First-principles data

At the LAK on r²SCAN geometries level, an O atom (bonded to 3 In and 1 Ga; 2.69 Å from the defect) at interstitial H (charge -1; as H on metal; nearest metals Ga at 1.7 Å, Zn at 1.8 Å, Zn at 2.6 Å, In at 3.0 Å and Ga at 3.1 Å) in amorphous InGaZnO4 (cooled at 270 K/ps) (remark: such values missed their lab check; a learned potential made the glass; usually not the lowest form at this charge) shows a quadrupole coupling C_Q of ¹⁷O of 2.53 MHz.